First-principles data

When NaHg$_{5}$ intermetallic [Cmmm] is calculated with DFT-r2SCAN, the formation energy per atom is -0.15 eV atom⁻¹.

We ran r²SCAN+rVV10 on the rubidium tantalum bromide Rb$_{2}$TaBr$_{6}$ [Fm$\bar{3}$m] and found that its formation energy per atom is -1.51 eV atom⁻¹.